Calculated properties

[r2SCAN] Co2Rh [#12]: shortest Co–Co distance = 2.41 Å, minimum cobalt–rhodium bond distance d_min = 2.58 Å
[r2SCAN+rVV10] C5H5NOS [#33]: effective mass of electrons = 8.60 mₑ
[r2SCAN] Mg8Pt2Ga [#12]: R(450 nm) = 67 %, R(550 nm) = 74 %, R(633 nm) = 75 %, R(650 nm) = 74 %
[r2SCAN+U] CuSbTeO6 [#163]: occupation n_5s per Te atom = 0.8, band center ε_5s − E_F of occupied Te states = -11.91 eV, occupation n_5p per Te atom = 1.3, band center ε_5p − E_F of occupied Te states = -7.58 eV, occupation n_2p per O atom = 4.9, band center ε_2p − E_F of occupied O states = -4.79 eV
[r2SCAN+rVV10] PaCl5 (protactinium pentachloride) [#15]: Pa-site V_zz = 21.9 ×10²¹ V/m², asymmetry parameter η of the Pa EFG tensor = 0.51
[r2SCAN+rVV10] LaScSb [I4/mmm]: log-log slope of magnetic moment versus volume = 0.34, bulk modulus (K) = 64.6 GPa
[r2SCAN+rVV10] ScSnTe [#129]: 400–700 nm absorption cross section per volume of a sphere in water in the small-particle limit = 12 μm²/μm³, 700–1350 nm absorption cross section per volume of a sphere in water in the small-particle limit = 7.0 μm²/μm³
[r2SCAN] Zn7Ga2 [#162]: E_form = 0.1 eV atom⁻¹
[r2SCAN+rVV10] LaPtSb [#194]: D(E_F) with spin-orbit interaction = 0.23 per eV per atom
[r2SCAN shifted to the HSE06 gap] Co3CrSe4 [#215]: α at 589 nm (direct transitions only) = 31 per μm, theoretical maximum power conversion efficiency of a 0.5 μm thick solar cell from direct absorption = 25.2 %
[r2SCAN] Th6TcIn2 [#189]: 400–700 nm absorption cross section per volume of a sphere in water in the small-particle limit = 12 μm²/μm³, 700–1350 nm absorption cross section per volume of a sphere in water in the small-particle limit = 3.1 μm²/μm³
[r2SCAN] Hf4CuP [#124]: K_0 = 142 GPa